| Crystal | Case | Functional | Remark | Si 2p BE shift (reference: mean Si⁰ peak position inside the Si layer) [eV] |
|---|---|---|---|---|
| Si(111) with an overlayer of SiO2 (model 2) | Si atom (bonded to 3 O at 1.62 to 1.64 Å and 1 Si at 2.31 Å; 1.3 Å into the amorphous SiO2 from the interface) in a stack | r²SCAN ΔSCF on HSE06 geometries | atoms' shifts narrowly missed their lab check; one small model of the interface; the frozen core made Si's shifts 12% too large in test molecules; includes this model's interface dipole | 2.88 |